Simulation summary

We ran vdW-DF2 on B₂PN [I-42d, #122] (remark: doubtful) and found that its effective mass of electrons is 0.43 mₑ.

When VSi₂I₆ [C2/m, #12] is calculated with r2SCAN+rVV10, the effective mass of electrons is 0.41 mₑ.

We ran r²SCAN on Bi₃RbCs₂Te₂SSe₃ [P1, #1] and found that its effective mass of electrons is 0.20 mₑ.

We ran PBEsol on CsRb3AuBr3 [Amm2] and found that its effective mass of electrons is 0.60 mₑ.

We ran r²SCAN on ZnCd₄MgTe₆ [P3m1, #156] and found that its effective mass of electrons is 0.12 mₑ.

We ran HLE17 on BaPdF₆ (barium hexafluoropalladate) [Fm-3m, #225] (remark: doubtful) and found that its effective mass of electrons is 1.59 mₑ.

We ran LDA on Ca3PI3 [Pmm2] and found that its effective mass of electrons is 0.65 mₑ.

We ran HSE06+D3(BJ) on ordered GaAlTe₂.₅Se₀.₅ [Cm, #8] and found that its effective mass of electrons is 0.38 mₑ.

When ordered SrLuCuSe₁.₅S₁.₅ [Cm, #8] is calculated with OFR2, the effective mass of electrons is 0.59 mₑ.

When ordered BeZn₁.₅Cd₀.₅Se₁.₅S₀.₅Te [P1, #1] is calculated with r²SCAN, the effective mass of electrons is 0.17 mₑ.

We ran LDA on InAl4As4Sb [Imm2] and found that its effective mass of electrons is 0.12 mₑ.

When SnIn₂SrO₆ [R3, #146] is calculated with r²SCAN, the effective mass of electrons is 0.25 mₑ.